Computed values

4H-SiC, P(Si)-Va(Si) associate, 4H polytype, charge -2, spin 1/2, on the hexagonal site of Si and the quasi-cubic site of Si, about C1 symmetry, nucleus: Si with 4 C at 1.83 to 1.91 Å, 1.83 Å from the atom with the most spin, the higher in isotropic coupling's size of 2 such
functional: r2SCAN on HSE06 geometries
spin-up minus spin-down electron count in the atom's Voronoi cell: 0.010 electrons

SiF2 adsorption on Si(100)-2×1 with a single Cl on each atom of every dimer, coverage 0.85 per nm², reacted: SiF2Cl (with Cl from the surface, on Si)
functional: RPBE-D3//r2SCAN+rVV10
remark: not checked against measurements; other products may be lower
reactive adsorption energy relative to the gas-phase molecule (negative = exothermic): -1.41 eV

amorphous InGaZnO4 (cooled at 3 K/ps), In atom (bonded to 6 O; 3.40 Å from the defect) at an O vacancy holding one H (charge -1; as H on metal; the missing O was bonded to 3 Ga; nearest metals Ga at 1.9 Å, Ga at 2.4 Å, Ga at 2.5 Å, Ga at 2.7 Å and Zn at 3.4 Å)
functional: r2SCAN
remark: such values missed their lab check, which had only other elements; a learned potential made the glass; it may ionize in a larger cell; metals trap two of the electrons, and in HSE06 such forms are almost never as stable as charge +1
¹¹⁵In quadrupole coupling C_Q (eQV_zz/h): -213 MHz
EFG asymmetry parameter η: 0.77

(111) facet of In2O3 in the bixbyite structure, hydroxylated to 3.4 bridging OH per nm², surface O atom (bonded to H and 2 In; level with the surface's top heavy atom; one of 3 alike)
functional: r2SCAN on r2SCAN+rVV10 geometries
Bader atomic charge q(O) in the electronic ground state: -1.31 e
atoms-in-molecules (AIM) charge on O with the core vacancy present and its charge counted: -0.82 e

monoclinic HfO2, Hg(Hf) center, most favourable atomic arrangement for each defect charge
functional: r2SCAN
remark: not checked against measurements
V_rel (q = 0): 9.8 Å^3
biaxial strain coefficient of the formation energy, (001) plane, tensile strain positive, charge state q = 0: -227 meV/%
formation energy change per unit tensile strain under [100] uniaxial stress, defect charge 0: -100 meV/%

the reaction cyclo[CCHCHCHCH]* → CHCHCHCHC* on Co(0001)
functional: optB88-vdW//rev-vdW-DF2
remark: not checked against measurements
ΔE_rxn (species adsorbed separately): -0.50 eV

the reaction CH3O* → CH3* + O* on Ru/Si-terminated CsCl-type RuSi(110)
functional: harmonic transition-state theory on optB88-vdW//rev-vdW-DF2
remark: the same calculation in rev-vdW-DF2 missed its lab check on barriers; the program warned about an electronic state
log10 of the forward rate constant in s⁻¹ at 200 °C: -3.0
log10 of the forward rate constant in s⁻¹ at 300 °C: -0.2
log10 of the forward rate constant in s⁻¹ at 400 °C: 1.9
base-10 logarithm of the per-site reverse rate constant in s⁻¹ at 300 °C and unit coverages: -1.4

gas-phase reaction Sn(OtBu)4 → Sn(OH)(OtBu)3 + Me2C=CH2
functional: ωB97M(2)//PBE0-D3(BJ)
remark: not checked against measurements
heat of reaction at 298 K (ΔH, negative if exothermic): 72.1 kJ/mol

perovskite-phase SrZrO3, (001) film, -1% epitaxial strain, P21/m structure
functional: LDA
remark: not checked against measurements
E(strained) − E(stress-free): 12.6 meV per formula unit
mean biaxial stress (negative if compressive): -3.2 GPa

the gas-phase reaction Ir(C5Me5)(C2H4)2 → Ir(C5Me5)(C2H4) + C2H4
functional: a collision-limit estimate on CCSD(T)//PBE0-D3(BJ)
remark: not checked against measurements
upper-limit estimate of log10(k∞ / s⁻¹) at T = 200 °C: -2.8
upper-limit estimate of log10(k∞ / s⁻¹) at T = 300 °C: 1.0
upper-limit estimate of log10(k∞ / s⁻¹) at T = 400 °C: 3.6

the reaction Ru(PhEt)(chd)* → Ru(cyclo[C(CHCH3)CHCHCHCHCH])(chd)* + H* on Ru(10-11), PhEt: ethylbenzene, chd: 1,3-cyclohexadiene
functional: r2SCAN+rVV10//rev-vdW-DF2
remark: the same calculation in rev-vdW-DF2 missed its lab check
barrier height from the adsorbed reactant to the transition state: 0.34 eV
transition-state level on the energy profile, with the gas-phase reactant as zero: -2.24 eV

intermediate in the aqueous cleavage of the Ga-O bond of Ga(OH)2(H2O)-OSn(OH)3 (a cluster model of an oxide of In, Ga, Zn or Sn, such as IGZO or ITO) by HCl, 3 further explicit waters, etchant at 1 mol/L, its parts already together, a path on which the metal first binds the new group; at this point: with the bond whole and a new group other than water on the metal
functional: B3LYP-D4/C-PCM
Ga–O distance to the leaving group: 1.918 Å
Ga-Cl bond length (entering group): 2.193 Å
angle between the newly formed bond and the leaving-group bond: 111 deg

the gas-phase dissociative ionization e⁻ + WClBr2 → WClBr⁺ + Br + 2 e⁻
functional: r2SCAN-D4//ωB97X-D3(BJ)
remark: not checked against measurements
minimum energy thermochemically required for the reaction at 0 K: 11.73 eV

bare RuAl(110), Cl atom (bonded to Al and 2 Ru of the surface; one of 2 alike) of reacted WCl6 (split into Cl4W (on Al and Ru) and 2 × Cl (on Al and Ru)), coverage 1.00 per nm²
functional: r2SCAN on r2SCAN+rVV10 geometries
remark: other products may be lower
Bader atomic charge q(Cl) in the electronic ground state: -0.63 e
atoms-in-molecules (AIM) charge on Cl with the core vacancy present and its charge counted: -0.10 e
extra electrons in the adsorbate's Bader volumes with the core hole relative to the ground state (overestimate of charge transfer): 0.59
initial-state Cl 2p3/2 CLS range over like atoms (max − min): 0.08 eV

complexation equilibrium [Ni(H2O)6]²⁺ + C5H10NO2S⁻ ⇌ [Ni(C5H10NO2S)(H2O)3]⁺ + 3 H2O in water, ligand, in any protonation state: L-methioninate
functional: ωB97M-V/SMD//B3LYP-D4 with 12 explicit outer waters
remark: this method missed its lab check; the method's mean absolute error on like measurements is 1.8 log units
log₁₀ K_bind (25 °C): 9.6
ΔG° of reaction at 25 °C: -55.0 kJ/mol

the aqueous cleavage of the Si-C bond of Si(NH2)3-CH2SiH3 (a cluster model of SiCN) by water, 3 further explicit waters, in pure water, associative path
functional: r2SCAN-D4/SMD//B3LYP-D4
remark: this method missed its lab check
ΔGPC relative to isolated reactants (T = 25 °C): -111.4 kJ/mol

bare NiSi(010), in the setting Pnma, whose b is the shortest axis versus amorphous SiO2 with 4.1 OH per nm², initial uptake of HfCl4 after the inhibitor (dimethylamino)trimethylsilane (100 Pa; a full layer wherever it stays), precursor pressure of 10 Pa
functional: transition-state theory on r2SCAN+rVV10 (no better than guessing on published processes)
remark: this method missed its lab check on sticking probabilities; first steps on ideal surfaces, not a film's selectivity; one patch of a glass that a learned potential made; the slab has a lower form; this approach missed its lab check on selectivity; uptake on NiSi(010) may be too high; uptake on SiO2 may be too high
log10 of the uptake rate on NiSi(010) over that on SiO2 at 150 °C: 13.7

(001)-oriented SrRuO3/P4mm-PbTiO3/SrRuO3 heterostructure with SrO-terminated electrodes under short-circuit boundary conditions, 17 cation planes thick, ending in TiO2, cubic perovskite SrRuO3 strained to fit the film, abrupt single-domain model, with Hf in place of all the outermost cations at its top interface, polarized toward the top interface, planes counted from the interface that the polarization points away from
functional: r2SCAN+rVV10
remark: not checked against measurements
N(EF) in cation plane 7: 6.2e-07 per eV per cation
N(EF) in cation plane 8: 2.3e-07 per eV per cation
N(EF) in cation plane 9: 1.3e-07 per eV per cation
N(EF) in cation plane 10: 2.9e-08 per eV per cation
N(EF) in cation plane 11: 8.8e-07 per eV per cation
N(EF) in cation plane 12: 2e-07 per eV per cation

sigma-5 (310)[001] symmetric tilt grain boundary in fcc Cu with Zr impurity, solute coverage of one atom per 0.81 nm²
functional: PBEsol
remark: only its sign in r2SCAN was checked against measurements
Rice-Wang strengthening energy per solute atom (positive = strengthening, negative = embrittling), solute left at its as-cleaved site: 1.40 eV

bond cleavage in gaseous WSCl4⁻ yielding WSCl3⁻ and a neutral Cl atom
functional: ωB97M-V//ωB97X-D3(BJ)
remark: not checked against measurements
0 K dissociation energy: 3.75 eV

bare α-Al2O3 (0001) substrate, C atom (bonded to H, N and C; one of 2 alike) of intact adsorbed pyridine, at a coverage of 0.73/nm²
functional: HSE06 ΔSCF on r2SCAN+rVV10 geometries
remark: not checked against measurements; less sure, as electrons probably drifted into a level that the hole pulls down
core-level C 1s binding-energy shift (relative to C bonded to H, N and C in gaseous pyridine): 0.65 eV

gas-phase dissociation Ru(EtCp)(CO)2⁺ (rearranged) → Ru(EtCp)(CO) + CO⁺
functional: ωB97M-V//ωB97X-D3(BJ)
remark: not checked against measurements
0 K dissociation energy: 9.79 eV

Si-doped wurtzite AlN with Si on 18.8% of cation sites and charge-compensating vacancies on 6.25% of cation sites, single-domain, fully relaxed Al36Si9N48 supercell, one special quasi-random structure
functional: LDA
remark: not checked against measurements
stiffness tensor element c11: 367 GPa
stiffness tensor element c12: 130 GPa
stiffness tensor element c13: 103 GPa
stiffness tensor element c33: 334 GPa
stiffness tensor element c44: 108 GPa

non-crystalline In–Ga–Zn oxide with [In]:[Ga]:[Zn] = 4:1:1, O atom (of a hydroxyl; neighbours Ga at 1.85 Å (which has 4 O), In at 2.16 Å (4 O); H at 1.007 Å; 1.01 Å from the defect) at an O vacancy holding two H (charge +2; as one H on metal and a hydroxyl; the missing O was bonded to 2 In, 1 Ga and 1 Zn; nearest metals In at 1.6 Å, Ga at 2.4 Å, In at 2.5 Å, Zn at 2.8 Å and In at 3.7 Å)
functional: HSE06 ΔSCF on r2SCAN geometries
remark: a learned potential made the glass; without the cell's charged background, about 0.2 eV higher per unit of positive charge
ΔEB(O 1s) with respect to the pristine-film O average: 1.39 eV